Computed values

Compound; Symmetry; Method; Result
sodium uranium neptunium nitride (Na₃UNp₂N₆); C2/m; r²SCAN; "6d orbital population per U atom (occupied states) 1.9; occupied U 6d band centre relative to the VBM -3.83 eV; 5f orbital population per U atom (occupied states) 2.6; occupied U 5f band centre relative to the VBM -2.41 eV; 6d orbital population per Np atom (occupied states) 1.7; occupied Np 6d band centre relative to the VBM -3.55 eV"
Pt₁₁In₅ intermetallic; P2/m; r²SCAN; "mean Bader effective charge QB of Pt -0.48 e; mean Bader effective charge QB of In 1.05 e"
strontium lanthanum ruthenium silicide (SrLaRu₂Si₂); P4mm; r²SCAN; "σ_abs/V for a small spherical nanoparticle in water at λ = 400–700 nm 17 μm²/μm³; σ_abs/V for a small spherical nanoparticle in water at λ = 700–1350 nm 6.5 μm²/μm³"
Ag4Zn15Al; P4/mmm; r²SCAN; "Im ε_inter at ħω = 3 eV 8.1; Im ε_inter at ħω = 5 eV 2.3"
HoAu intermetallic; Cmcm; r²SCAN; "σ_abs/V for a small spherical nanoparticle in water at λ = 400–700 nm 31 μm²/μm³; σ_abs/V for a small spherical nanoparticle in water at λ = 700–1350 nm 4.8 μm²/μm³"
Ca₂PtZn₇ intermetallic; P4̄m2; r²SCAN; "mean Bader effective charge QB of Ca 1.40 e; mean Bader effective charge QB of Pt -1.18 e; mean Bader effective charge QB of Zn -0.23 e"
YAuZn3; Cmcm; r²SCAN; "Im ε_inter at ħω = 0.5 eV 109; Im ε_inter at ħω = 0.75 eV 54; Im ε_inter at ħω = 1 eV 28; Im ε_inter at ħω = 1.25 eV 17; Im ε_inter at ħω = 1.5 eV 15; Im ε_inter at ħω = 2 eV 7.6"
NbV₂Ga₂ intermetallic; C2/m; r²SCAN; average volume per atom 14.9 Å³ per atom